Simulation summary

formula & system & theory & remark & result \\
\hline
gas-phase reaction TeMeEt → TeMe + Et & - & a collision-limit estimate on PBE0-D3(BJ) & not checked against measurements; spin-orbit coupling is treated only roughly & log10 of an upper bound on the high-pressure rate constant in s⁻¹ (200 °C) -4.1; log10 of an upper bound on the high-pressure rate constant in s⁻¹ (300 °C) -0.1; log10 of an upper bound on the high-pressure rate constant in s⁻¹ (400 °C) 2.6 \\
interstitial C at the tetragonal MoSi$_2$(110)/Ti-terminated TiN(111) interface & one solute atom per 0.71 nm², matched at 4:9 surface cells, rotated by 0.1°, TiN strained by 0.9% and 0.6% & r²SCAN & not checked against measurements; an idealized interface, with no sites tried inside the TiN; the conductor would break within itself first & free-surface segregation energy from an interstitial site in bulk MoSi2 (negative if bound) (solute on the MoSi2 fracture surface) -4.33 eV \\
an isolated pair of neutral Zn and Br atoms & lowest electronic state found, head-on collision, by centre-of-mass energy & scalar-relativistic MP2 & not checked against measurements & distance of closest approach (at 1000 eV) 0.589 Å; distance of closest approach (at 3000 eV) 0.4093 Å \\
perovskite-structured SrSnO$_3$ & (001) film at +2% biaxial strain, space group Pnma, pseudocubic axes a ≤ b & GGA-PBEsol & not checked against measurements & lattice constant a 4.125 Å; lattice constant b 4.125 Å; lattice constant c 3.984 Å; volume per formula unit 67.79 Å³; mean bond angle at the anions that join octahedra 155.9 degrees \\
Mo vacancy–H adatom complex in freestanding monolayer 2H-MoTe$_2$ & - & r2SCAN+rVV10 & the same atoms are lower as another defect; such values missed their lab check & transition level above valence band (-1/-2) 1.43 eV; transition level below conduction band (-1/-2) -0.26 eV; transition level relative to the vacuum level (-1/-2) -3.64 eV \\
amorphous Ta2O5 with 4.7 OH per nm² & reaction [C6H6N]* + MoO2Cl2 → Cl* + [C6H6N]MoO2Cl at a full inhibitor layer of aniline (bound by aniline + OH* → C6H6N* + H2O; 3.9 per nm²), less one molecule per cell,, 1.27 nm² cell, gas at 10 Pa & transition-state theory on HSE06-D3(BJ)//r2SCAN+rVV10 & not checked against measurements; in the adsorbed product the ligand only bridges to the surface; one patch of a glass that a learned potential made; the slab has a lower form; with estimated vibrations & log10 of the net rate per site in s⁻¹, ignoring competing reactions (250 °C) -0.8; log10 of the net rate per site in s⁻¹, ignoring competing reactions (400 °C) -0.9; log10 of the net rate per site in s⁻¹, ignoring competing reactions (550 °C) -0.9 \\
gaseous Rh(MeCp)(cod) & name: (1,5-cyclooctadiene)(methylcyclopentadienyl)rhodium & binary-encounter-Bethe (BEB) theory on Hartree-Fock orbitals with an ωB97M-V threshold & not checked against measurements; Hartree-Fock's electronic state may differ from DFT's & total electron-impact ionization cross section at 8 eV 0.292 Å²; total electron-impact ionization cross section at 10 eV 1.12 Å²; total electron-impact ionization cross section at 12 eV 2.76 Å²; total electron-impact ionization cross section at 15 eV 6.34 Å²; total electron-impact ionization cross section at 20 eV 14.1 Å²; total electron-impact ionization cross section at 30 eV 25.9 Å² \\
gaseous AlCl(OEt) & name: chloro(ethoxo)aluminium & PBE0-D3(BJ)//ωB97X-D3(BJ) & not checked against measurements & vertical ionization energy 8.61 eV; adiabatic ionization energy 7.23 eV; vertical electron affinity 1.36 eV; adiabatic electron affinity 1.86 eV; anion vertical detachment energy 2.37 eV \\